First-principles data

[HSE06] MgCd3Se3Te in No. 25 (remark: doubtful: it includes the strain energy of another functional's geometry): formation energy = -0.70 eV atom⁻¹
[SCAN+rVV10] C34H24S2 in C2/c: formation energy = 0.01 eV atom⁻¹
[PBEsol] CdHgZn3S5 in No. 160: formation energy = -0.62 eV atom⁻¹
[PET-MAD-S 1.6 (machine-learned potential)] Pb2CdSn3S6 in No. 12: formation energy = -0.56 eV atom⁻¹